{"compound": "Zn3Al", "space_group": "Pmmm", "method": "r2SCAN meta-GGA", "reflectivity for light of wavelength 450 nm [%]": 80, "reflectivity for light of wavelength 550 nm [%]": 75, "reflectivity for light of wavelength 633 nm [%]": 89, "reflectivity for light of wavelength 650 nm [%]": 91}
{"compound": "YZrRh₂", "space_group": "P4/mmm", "method": "r2SCAN meta-GGA", "reflectivity for light of wavelength 450 nm [%]": 37, "reflectivity for light of wavelength 550 nm [%]": 42, "reflectivity for light of wavelength 633 nm [%]": 48, "reflectivity for light of wavelength 650 nm [%]": 50}
{"compound": "CaPdGa₂", "space_group": "Cmcm", "method": "r2SCAN meta-GGA", "reflectivity for light of wavelength 450 nm [%]": 54, "reflectivity for light of wavelength 550 nm [%]": 50, "reflectivity for light of wavelength 633 nm [%]": 57, "reflectivity for light of wavelength 650 nm [%]": 57}
{"compound": "Y₆Si₂AsS₃", "space_group": "C2/m", "method": "r2SCAN meta-GGA", "reflectivity for light of wavelength 450 nm [%]": 31, "reflectivity for light of wavelength 550 nm [%]": 33, "reflectivity for light of wavelength 633 nm [%]": 35, "reflectivity for light of wavelength 650 nm [%]": 35}
{"compound": "TiMnFe", "space_group": "Imma", "method": "r2SCAN meta-GGA", "reflectivity for light of wavelength 450 nm [%]": 54, "reflectivity for light of wavelength 550 nm [%]": 61, "reflectivity for light of wavelength 633 nm [%]": 62, "reflectivity for light of wavelength 650 nm [%]": 62}
{"compound": "La₄PdZn", "space_group": "F4̄3m", "method": "r2SCAN meta-GGA", "reflectivity for light of wavelength 450 nm [%]": 58, "reflectivity for light of wavelength 550 nm [%]": 69, "reflectivity for light of wavelength 633 nm [%]": 71, "reflectivity for light of wavelength 650 nm [%]": 71}
{"compound": "PaRuGa2", "space_group": "P21/m", "method": "r2SCAN meta-GGA", "reflectivity for light of wavelength 450 nm [%]": 53, "reflectivity for light of wavelength 550 nm [%]": 55, "reflectivity for light of wavelength 633 nm [%]": 53, "reflectivity for light of wavelength 650 nm [%]": 53}
{"compound": "HoNiGa₄", "space_group": "Cmcm", "method": "r2SCAN meta-GGA", "reflectivity for light of wavelength 450 nm [%]": 60, "reflectivity for light of wavelength 550 nm [%]": 60, "reflectivity for light of wavelength 633 nm [%]": 61, "reflectivity for light of wavelength 650 nm [%]": 62}
{"compound": "Mg₂Pd₉Sn", "space_group": "P4/mmm", "method": "r2SCAN meta-GGA", "reflectivity for light of wavelength 450 nm [%]": 62, "reflectivity for light of wavelength 550 nm [%]": 61, "reflectivity for light of wavelength 633 nm [%]": 63, "reflectivity for light of wavelength 650 nm [%]": 63}
{"compound": "GaZr₄N₂S", "space_group": "P6̄m2", "method": "r2SCAN meta-GGA", "reflectivity for light of wavelength 450 nm [%]": 53, "reflectivity for light of wavelength 550 nm [%]": 54, "reflectivity for light of wavelength 633 nm [%]": 54, "reflectivity for light of wavelength 650 nm [%]": 54}
{"compound": "BaCa₄Ge₃", "space_group": "P4/mmm", "method": "r2SCAN meta-GGA", "reflectivity for light of wavelength 450 nm [%]": 48, "reflectivity for light of wavelength 550 nm [%]": 38, "reflectivity for light of wavelength 633 nm [%]": 36, "reflectivity for light of wavelength 650 nm [%]": 37}
{"compound": "Ni₃Ir", "space_group": "C2/m", "method": "r2SCAN meta-GGA", "reflectivity for light of wavelength 450 nm [%]": 70, "reflectivity for light of wavelength 550 nm [%]": 68, "reflectivity for light of wavelength 633 nm [%]": 70, "reflectivity for light of wavelength 650 nm [%]": 71}